Computed values

[transition-state theory on RPBE//r2SCAN+rVV10] Si(100)-(2×1), with one F on each dimer atom, etch step (*Si)2(*SiF)Si• + SF6(g) → (*Si)2(*SiF)SiF + SF5(g) (the dangling bond taking F from SF6), 1.18 nm² cell (remark: r2SCAN+rVV10 missed its lab check on barriers; semilocal DFT tends to lower or remove radicals' barriers): log10 of the reaction rate per free site (s⁻¹) from the gas at 1 Torr and 25 °C = -2.9, log10 of the reaction rate per free site (s⁻¹) from the gas at 1 Torr and 250 °C = -0.1, log10 of the reaction rate per free site (s⁻¹) from the gas at 1 Torr and 600 °C = 1.6